Simulation summary

Crystal  Symmetry  System  Method  Remark  Result
TaRu6Al5  No. 65  -  DFT-PBEsol  -  lowest zone-centre optic mode frequency (negative when imaginary) 119.6 cm-1
Zn2AlNO2  No. 36  -  SevenNet-0+D3(BJ) (machine-learned potential)  -  lowest zone-centre optic mode frequency (negative when imaginary) 110.2 cm-1
NbCoCu4  F-43m  -  DFT-HSE06  doubtful: a missing or small moment may come from starting with too little spin, or none  lowest zone-centre optic mode frequency (negative when imaginary) 63.50 cm-1
Mo3Au2  No. 139  -  PET-MAD-S 1.6 (machine-learned potential)  -  lowest zone-centre optic mode frequency (negative when imaginary) 92.52 cm-1
MnNi6Ga  No. 123  -  DFT-PBEsol  -  lowest zone-centre optic mode frequency (negative when imaginary) 152.9 cm-1
Cu3Pt2Ni  No. 156  -  SevenNet-l3i5 (machine-learned potential)  -  lowest zone-centre optic mode frequency (negative when imaginary) 40.17 cm-1
Ca3SeTe2  P-3m1  -  AM05  -  lowest zone-centre optic mode frequency (negative when imaginary) 73.42 cm-1
Sc2TeSe  P4/mmm  -  DFT-PBEsol  -  lowest zone-centre optic mode frequency (negative when imaginary) -56.67 cm-1
SrMgZn2In2  No. 164  -  DFT-HSE06  -  lowest zone-centre optic mode frequency (negative when imaginary) 33.36 cm-1
Pt3CuSi6  R-3m  -  MACE-MPA-0 (machine-learned potential)  -  lowest zone-centre optic mode frequency (negative when imaginary) 20.71 cm-1
CeRuSbO  No. 129  -  DFT-PBEsol  -  lowest zone-centre optic mode frequency (negative when imaginary) 74.97 cm-1
MnGa2Al6  No. 189  -  PET-OMat-S (machine-learned potential)  -  lowest zone-centre optic mode frequency (negative when imaginary) 70.37 cm-1
Cd2Zn2S3Te  No. 160  -  Stillinger-Weber (force field)  -  lowest zone-centre optic mode frequency (negative when imaginary) 48.90 cm-1
TaMnNi2  No. 123  -  DFT-r2SCAN  -  lowest zone-centre optic mode frequency (negative when imaginary) 147.2 cm-1
Ag4SbBi  No. 216  -  DFT-PBEsol  -  lowest zone-centre optic mode frequency (negative when imaginary) 17.23 cm-1
TiSSe  -  sheet  DFT-r2SCAN  -  lowest zone-centre optic mode frequency (negative when imaginary) 60.77 cm-1
Al5As4Sb  No. 82  -  vdW-DF2  -  lowest zone-centre optic mode frequency (negative when imaginary) 100.5 cm-1
PbFI  -  sheet  DFT-r2SCAN  -  lowest zone-centre optic mode frequency (negative when imaginary) 39.92 cm-1
Mg3HgS3Se  No. 38  -  DFT-PBEsol  -  lowest zone-centre optic mode frequency (negative when imaginary) 34.71 cm-1; orientationally averaged electronic relative permittivity εr,∞ 5.370; orientationally averaged refractive index in the long-wavelength limit 2.317
SrLaSn4  No. 10  -  MACE-MPA-0 (machine-learned potential)  -  lowest zone-centre optic mode frequency (negative when imaginary) -27.91 cm-1
LaSeO  No. 64  -  MACE-MPA-0 (machine-learned potential)  -  lowest zone-centre optic mode frequency (negative when imaginary) 56.27 cm-1
CaCr2In4  No. 139  -  PET-OMat-S (machine-learned potential)  not the ground state  lowest zone-centre optic mode frequency (negative when imaginary) 37.45 cm-1
Li3MgCr2Pd18  No. 107  -  SevenNet-0 (machine-learned potential)  not the ground state  lowest zone-centre optic mode frequency (negative when imaginary) 34.93 cm-1
ScVSb  No. 139  -  PET-MAD-S 1.6 (machine-learned potential)  -  lowest zone-centre optic mode frequency (negative when imaginary) 36.76 cm-1